First-principles data

Task: estimate the HSE06 hybrid DFT result for N on O's site next to Sr on Hf's site in HfO2 (Pca21) (in its lowest form at each charge) (remark: not checked against measurements).
Answer: ΔV_rel (q = +1, EF = EV) 18.3 Å3, relaxation volume in charge state +1 with the Fermi level at the conduction band minimum 19.7 Å3, dE_f/dε_∥ ((001) biaxial strain, tension positive, charge state +1, EF = E_VBM) -396 meV/% and strain coefficient of the formation energy for uniaxial stress along [100], tension positive, charge state q = +1, EF = VBM -62 meV/%

Task: estimate the r2SCAN meta-GGA result for a freestanding 4.8 nm thick membrane with (110) surface orientation, made of CuAl2 (I4/mcm) (atomic layers: 45, termination: Al on both faces, as-cut spacing to next Al layer: 1.35 Å).
Answer: relaxed interlayer spacing d_1,2 (layers numbered from the top) 1.254 angstrom, relaxed interlayer spacing d_2,3 (layers numbered from the top) 0.885 angstrom and relaxed interlayer spacing d_3,4 (layers numbered from the top) 0.702 angstrom

Q: What does r2SCAN+rVV10 give for one H2O molecule in non-crystalline LaAlO3 (deepest energy well in a single cell, centered 2.4 Å from the closest atom of the undisturbed matrix, with a closest contact of 1.48 Å between H and O) (remark: not checked against measurements; a learned potential made the glass; for the intact gas, which may also react with the glass)?
A: The E_sol (vs. free gas, < 0 if bound) is -0.72 eV and the ZPE correction to the solution energy is 0.10 eV.

Task: estimate the PBEsol on rescaled r2SCAN geometries result for the Ti-P complex formed by replacing two Ru atoms with one Ti and one P in Ru (P6_3/mmc) (supercell, N_sites = 96) (remark: the same calculation in r2SCAN missed its lab check on indium's pairs in Cu and Ag; the interaction reaches far, so further shells and periodic images may matter).
Answer: binding energy Eb in the most energetically favorable arrangement identified (positive values indicate attraction) 0.203 eV

Task: estimate the HSE06 hybrid DFT result for a pair made of sulfur replacing nitrogen and sulfur replacing nitrogen in AlN (charge -1, spin 1/2, about Cs symmetry, nucleus: N with 4 Al at 1.85 to 1.91 Å, 3.25 Å from the atom with the most spin).
Answer: isotropic hyperfine parameter A_iso of ¹⁴N 32.0 MHz, dipolar hyperfine coupling T of ¹⁴N (A∥ = A_iso + 2T) 2.21 MHz, ¹⁴N NQCC -0.25 MHz, asymmetry parameter η 0.24, N↑ − N↓ in the atom's Voronoi cell 0.062 electrons and PAW-sphere s spin population of the atom 0.010 electrons

Q: What does r2SCAN+rVV10 give for a C atom (bonded to 3 H and Si; one of 2 alike) of intact adsorbed SiH2Me2 on bare Cu(111) (coverage 1.14 per nm²)?
A: The C-H bond distance is 1.09 angstrom, the C-Si bond distance is 1.87 angstrom and the height relative to the topmost heavy atom of the surface before adsorption is 3.2 angstrom.

Task: estimate the rev-vdW-DF2 result for a layer of adsorbed methylcyclopentadienyl on Rh(100) (simulation cell of 1.82 nm² in the surface plane) (remark: not checked against measurements; a forced packing, past saturation).
Answer: ΔEf per adsorbate at 3.3 nm^-2 vs. CH4(g) and H2(g), mean 4.52 eV

Task: estimate the r2SCAN+rVV10 result for a Na monomer on Mo(110) (remark: this method missed its lab check on barriers).
Answer: hopping barrier along the easiest diffusion direction 0.034 eV